DFT results

* AgSnSeS (P4mm): r2SCAN+rVV10 electron occupation of the 4d subshell per silver atom 9.8, E_F-referenced center of mass of the occupied Ag 4d partial DOS -3.44 eV, electron occupation of the 5s subshell per tin atom 1.6, E_F-referenced center of mass of the occupied Sn 5s partial DOS -6.92 eV, electron occupation of the 5p subshell per tin atom 2.0, electron occupation of the 4p subshell per selenium atom 4.5
* tetragonal Sr8AuAs5 (I-4): r2SCAN+rVV10 electron occupation of the 5d subshell per gold atom 9.9, band center ε_5d − E_VBM of occupied Au states -4.15 eV, electron occupation of the 4s subshell per arsenic atom 1.8, band center ε_4s − E_VBM of occupied As states -9.06 eV, electron occupation of the 4p subshell per arsenic atom 4.9, band center ε_4p − E_VBM of occupied As states -0.97 eV
* cubic Lu2Ta2O7 (Fd-3m): r²SCAN electron occupation of the 2p subshell per oxygen atom 4.9, E_F-referenced center of mass of the occupied O 2p partial DOS -6.63 eV
* orthorhombic CsSrBr3 (Pnma): r2SCAN+rVV10 electron occupation of the 5p subshell per cesium atom 6.0, band center ε_5p − E_VBM of occupied Cs states -6.18 eV, electron occupation of the 4p subshell per bromine atom 5.8, band center ε_4p − E_VBM of occupied Br states -0.68 eV
* CsCl-type KCl: r2SCAN+rVV10 electron occupation of the 3p subshell per potassium atom 6.0, band center ε_3p − E_VBM of occupied K states -11.60 eV, electron occupation of the 3p subshell per chlorine atom 5.8, band center ε_3p − E_VBM of occupied Cl states -0.90 eV
* defect pyrochlore PbSnO3: r²SCAN electron occupation of the 6s subshell per lead atom 1.8, E_F-referenced center of mass of the occupied Pb 6s partial DOS -6.13 eV, electron occupation of the 6p subshell per lead atom 1.0, E_F-referenced center of mass of the occupied Pb 6p partial DOS -2.52 eV, electron occupation of the 5s subshell per tin atom 0.6, E_F-referenced center of mass of the occupied Sn 5s partial DOS -6.06 eV
* tetragonal Ni5GaTe2 (I4/mmm): r2SCAN+rVV10 electron occupation of the 5s subshell per tellurium atom 1.9, E_F-referenced center of mass of the occupied Te 5s partial DOS -11.94 eV, electron occupation of the 5p subshell per tellurium atom 4.2, E_F-referenced center of mass of the occupied Te 5p partial DOS -3.80 eV
* hexagonal ScO (P63/m): r²SCAN electron occupation of the 3d subshell per scandium atom 1.5, E_F-referenced center of mass of the occupied Sc 3d partial DOS -4.13 eV, electron occupation of the 2p subshell per oxygen atom 5.0, E_F-referenced center of mass of the occupied O 2p partial DOS -6.60 eV